Simulation summary

When the (11-20) surface of ScVC<sub>2</sub> (space group R-3m) (7.7 Å thin film) is calculated with RPBE, the WF is 3.67 eV.
When a sheet of InGaTe2 (space group P63mc) (1 layer) is calculated with optB86b-vdW, the calculated lowest direct bandgap is 1.306 eV.
When Ti3Pd5 (space group P4/mmm) is calculated with r2SCAN meta-GGA, the calculated bandgap is 0.00 eV.
We ran DFT (PBEsol) on Ge substituting for Si (next to 4 Pd and 2 Pt) in PtPdSi2 (space group P4mm) (1 in 16) and found that its DOS within ~0.4 eV of E<sub>F</sub> is 0.229 states/eV per atom.
When the (0001) surface of A-type gadolinium sesquioxide (5.8 Å thin film) is calculated with SevenNet-0 (machine-learned potential), the specific surface energy is 0.77 J m-2.
We ran HSEsol on MgZnO<sub>2</sub> (space group P3m1) and found that its calculated largest E<sub>g</sub> near the Fermi energy is 3.206 eV and its calculated E<sub>LUMO</sub> − E<sub>HOMO</sub> is 3.206 eV. Experiment gives Mg0.5Zn0.5O (alloy) a band gap of 4.5 eV (film).
When AlGaSb<sub>2</sub> (space group Cm) is calculated with MACE-MPA-0 (machine-learned potential), the bulk modulus K is 51 GPa.
We ran DFT (PBEsol) on a neutral F interstitial in GaAlO3 (space group R32) (40-atom cell) and found that its greatest distance moved by any host atom is 0.227 Å.
We ran PET-OMat-S (machine-learned potential) on a V<sub>Nb</sub><sup>×</sup> center in NbCo<sub>2</sub> (space group Fd-3m) (24-atom host supercell, Co-rich regime) and found that its formation energy E<sub>f</sub> is 1.75 eV.
When the (11-20) surface of AlB2-type lutetium disilicide (6.1 Å thin film) is calculated with PET-OMat-S (machine-learned potential), the specific surface energy is 0.69 J m-2.
We ran DFT (PBE) on a V<sub>N</sub><sup>×</sup> center (site 2 of 4) in Ge<sub>3</sub>N<sub>4</sub> (trigermanium tetranitride) (space group P31c) (28-atom host supercell, N-rich regime) and found that its formation energy E<sub>f</sub> is 2.51 eV.
We ran HSE06@PBE on a N<sub>O</sub> center (4-fold site) in Na<sub>2</sub>Zn<sub>2</sub>O<sub>3</sub> (space group P4<sub>3</sub>2<sub>1</sub>2) (1-in-12 replacement) (remark: doubtful: differences from other cells or methods may come from unequal k-meshes, smearings or other settings) and found that its largest atomic spin magnetic moment is 0.267 μB.